First-principles data

formula & case & method & remark & quadrupole coupling C_Q of ⁶⁷Zn [MHz] \\
\hline
low-density a-InGaZnO$_4$ (ρ = 5.53 g/cm³) & Zn atom (bonded to 4 O; 3.33 Å from the defect) at an O vacancy (charge 0; the missing O was bonded to 1 In, 1 Ga and 1 Zn; nearest metals Zn at 2.2 Å, In at 2.2 Å, Ga at 2.6 Å, Zn at 3.2 Å and Zn at 3.3 Å) & LAK on r2SCAN geometries & such values missed their lab check; a learned potential made the glass; it may ionize in a larger cell & 8.2 \\